crystal; space group; system; theory; remark; result
NbO8ScTaY; P2; -; r2SCAN+D3(BJ)-ATM; doubtful; mean electron effective mass 2.65 electron masses
GeSSnTe; Amm2; nanosheet, layer count 1; rev-vdW-DF2; doubtful; electron affinity 3.91 eV
ordered In0.75Ga0.25Se; Cm; -; revPBE+D3(BJ); -; hole mass (harmonic mean over directions) 0.138 m_e
Ga3P2Sb; P3m1; Cd dopant on a Ga site (site 3 of 6), Cd doping level: 16.7%; DFT (PBEsol); -; theoretical gap between filled and empty levels 0.000 eV
Ti5SnN6 (titanium tin nitride); C2/m; -; DFT (PBEsol); -; density of states within about 0.4 eV of the Fermi level 0.460 states/eV per atom
SiO2; P21; Al substituting for Si (site 2 of 2), 1 in 12; DFT (PBEsol); -; "lattice constant a 5.087 Å; lattice constant b 8.492 Å; lattice constant c 5.134 Å; mean distance from the doped site to its 4 nearest neighbours 1.737 Å; change in volume per atom 4.158 %"
Ta2VC3; C2/m; Ti substituting for Ta, 1 in 10; DFT (r2SCAN); -; density of states within about 0.4 eV of the Fermi level 0.393 states/eV per atom
As2In6P3Sb; P31m; -; DFT (PBE); -; formation energy -0.19 eV per atom
(110)-oriented B3 aluminum monophosphide surface; -; 9.7 Å slab; DFT (PBE); -; surface energy 0.90 J/m²
TiNiCu; I4mm; Pd substituting for Ni, 1 in 9; PET-OMat-S (machine-learned potential); -; substitution energy -0.22 eV
magnesium cobaltite (MgCo2O4); Fd-3m; neutral O vacancy, supercell of 28 atoms; DFT (r2SCAN); -; "mean outward shift of the defect site's first shell of neighbours -0.065 Å; largest shift of a host atom 0.118 Å"
anti-CdI2-type ditantalum carbide; -; neutral native C interstitial, biaxial ε_∥ = -1.5% on (0001), 27 atoms/cell; DFT (PBEsol); -; density of states within about 0.4 eV of the Fermi level 0.272 states/eV per atom
ZrTiN2; P-6m2; (11-20) surface, 6.1 Å film; DFT (PBEsol); -; work function 3.58 eV
InAl2BP4; P3m1; (11-20) surface, 9.4 Å film; DFT (r2SCAN); -; ionization potential 5.16 eV
ScAl5N6; R3; Sn substituting for Sc, 1 in 4; DFT (LDA); -; substitution energy 5.50 eV
rutile germanium(IV) oxide; -; neutral Ge vacancy, in the oxygen-rich limit, using a cell of 24 atoms; DFT (LDA); -; formation energy 6.13 eV